Computed values

According to linear response in PBEsol, LiYCSe in C2/m has an electron-phonon coupling λ of 0.74.
According to r2SCAN+rVV10, Hg2SnBr6 in #2 has a lowest optical vibration at Γ of 13 cm⁻¹ and a highest vibration at Γ, with the longitudinal shift of 240 cm⁻¹.
According to DFT-r2SCAN, KCaIrH6 in #216 has an electronic permittivity of 3.48, a lowest optical vibration at Γ of 128 cm⁻¹, a highest vibration at Γ, with the longitudinal shift of 2052 cm⁻¹ and a mean frequency of the polar vibrations of 133 cm⁻¹.
According to DFT-HSE06, CuNbO2 in #187 has a calculated least direct gap of 2.27 eV.
At the rev-vdW-DF2 level, Bi2TeI in #166 shows a volume of 37.9 Å³ per atom.
According to r2SCAN+rVV10, CsPbSb in #36 has a volume of 39.3 Å³ per atom.
At the DFT-HSE06 level, Ag2CuAsS4 in #31 shows a calculated band gap of 1.22 eV.
According to HSE06+D3, orthorhombic perovskite NaZnF3 has a magnetic moment of 0.00 μB per atom.
At the r2SCAN+rVV10 level, Cu2CdSiTe4 in #25 shows a formation energy of -0.16 eV per atom.
At the DFT-r2SCAN level, NiCuSn2 in #164 shows a phonon-limited resistivity at 300 K along the best direction of 5.81 μΩ cm, a ratio of the highest to the lowest resistivity by direction of 1.82, a phonon-limited resistivity at 77 K by Ziman's formula in r2SCAN of 1.23 μΩ cm, a rise of the phonon-limited resistivity with temperature at 300 K in r2SCAN of 0.35 % per K, a Drude lifetime of the electrons at 300 K in r2SCAN of 14.3 fs and a plasma energy in r2SCAN of 7.07 eV.
Measurements on Fe4N (Pm-3m) find an ordered moment of 2.98 μB (fcc, for Fe, 300 K, one of two Fe sublattices) and a saturation magnetisation of 1.7 T (fcc Fe4N). At the DFT-PBE level, gamma′-Fe4N in #221 shows a largest atomic moment of 2.99 μB, a magnetisation of 2.13 T, a size of the spin polarisation at Fermi level of 56 % and a lead of parallel spins over the best other order of 18 meV per magnetic atom.
At the DFT-PBEsol level, Hf3H2S2 in #166 shows a volume of 13.1 Å³ per atom.